α-Al2O3 [R-3c], interstitial N, charge 0, spin 1/2, about C1 symmetry, nucleus: Al with 5 O at 1.83 to 2.08 Å and 1 N at 1.92 Å, 1.92 Å from the atom with the most spin
functional: PBEsol on HSE06 geometries
remark: the isotropic part lacks core polarization
isotropic ²⁷Al hyperfine coupling a: -15.0 MHz
axial ²⁷Al hyperfine coupling b (A∥ = a + 2b): 0.78 MHz